DFT results

| Crystal | Space group | Functional | Remark | Energy of mixing from NbFeNiGa and NbFeNiIn in the F-43m structure [meV/atom] |
|---|---|---|---|---|
| GaIn2Ni3Fe3Nb3 | Imm2 | LDA | doubtful: it includes the strain energy of another functional's geometry | 1.925 |
| Ga2InNi3Fe3Nb3 | Imm2 | MS-B86bl | doubtful: it includes the strain energy of another functional's geometry | 7.562 |